First-principles data

- cadmium hafnate (R-3, rhombohedral), in the unit cell of CaHfO3: r2SCAN static dielectric constant 16.6
- Sr2IrH5 (I4mm, tetragonal): PBEsol+D3(BJ) (remark: doubtful) static dielectric constant 13.6
- BaZnS2O8 (R-3, rhombohedral): PBEsol static dielectric constant 9.7
- NaLaHfSnO6 (R3, rhombohedral): PBEsol static dielectric constant 34.7
- Ba2Al3GaO8 (P1, triclinic): r2SCAN static dielectric constant 10.9
- bismuth orthoniobate (Cm, monoclinic): PBEsol static dielectric constant 22.5 [experiment: BiNbO4 (phase not stated): static permittivity = 43 (ceramic, at 4.3 GHz)]
- wolframite-type MgWO4 (P2/c), +2.25% shear strain between [100] and [010]: PBEsol static dielectric constant 13.8 [experiment: unstrained MgWO4 (P2/c): static permittivity = 18 (298 K, eps11 component, 5-500 kHz)]
- AgTl2GaF6 (P-3m1): PBEsol static dielectric constant 17.6
- α-cristobalite germanium(IV) oxide, (100) plane strained biaxially by -1.5%: PBEsol static dielectric constant 5.8 [experiment: unstrained GeO2 (phase not stated): static permittivity = 7.44 (in the basal plane, 298 K, infrared)]
- caesium tellurate (I-42m, tetragonal): LDA static dielectric constant 4.5
- YGaAl2N4 (Pmm2), +1.2% uniaxial strain along [010]: r2SCAN+D3(BJ)-ATM static dielectric constant 10.6
- magnesium metavanadate (C2/m, monoclinic): PBEsol static dielectric constant 11.7
- Mg2GeSiAs4 (I-4, tetragonal): PBEsol (remark: doubtful) static dielectric constant 13.5
- Na3AuO (Pm-3m, cubic): PBEsol (remark: doubtful) static dielectric constant 11.9
- CsCdYF6 (P312): r2SCAN static dielectric constant 5.7
- Ga3AlP4 (I-42m): r2SCAN+D4 static dielectric constant 10.8
- Li7TaO6 (R3, rhombohedral): r2SCAN static dielectric constant 12.3
- Ga2Al2NP3 (C2, monoclinic): PBEsol (remark: doubtful) static dielectric constant 12.6
- MgBeGe2P4 (I-4, tetragonal), -3.6% biaxial strain in (001), no Poisson relaxation: PBEsol (remark: doubtful) static dielectric constant 12.3
- LiBiOSe (P4/nmm, tetragonal), -2.25% biaxial strain in (001), no Poisson relaxation: r2SCAN+D3(BJ) static dielectric constant 40.8
- Li2CuGaF6 (C2/m, monoclinic): PBEsol static dielectric constant 14.7
- K2In2SiGe3O12 (P1, triclinic): r2SCAN static dielectric constant 7.6
- NaPbIrH6 (P3m1, trigonal): LDA static dielectric constant 26.3
- dimagnesium silicate (Cmc21, orthorhombic), (001) plane strained biaxially by +1.2%: PBEsol static dielectric constant 18.1 [experiment: unstrained Mg2SiO4 (forsterite, Pnma): static permittivity = 6.4 (293 K)]
- Mg2Cd3Se5 (I-4m2): PBEsol (remark: doubtful) static dielectric constant 9.3
- GaAlS3 (Cc, monoclinic): PBEsol static dielectric constant 9.9
- Na3TlI4 (Cmmm, orthorhombic): r2SCAN static dielectric constant 9.6
- zirconium orthogermanate (I41/amd, tetragonal): r2SCAN+D3(BJ) static dielectric constant 14.4
- Sr2OIBr (Ima2, orthorhombic): r2SCAN static dielectric constant 10.7
- SrLa2Te2F4 (I4/mmm, tetragonal): PBEsol (remark: doubtful) static dielectric constant 16.4
- copper indium selenide (I-42m, tetragonal): PBEsol static dielectric constant 11.8 [experiment: CuInSe2 (I-42d): static permittivity = 13.6 (low frequency)]
- KGeO6I (P312, trigonal): r2SCAN static dielectric constant 6.9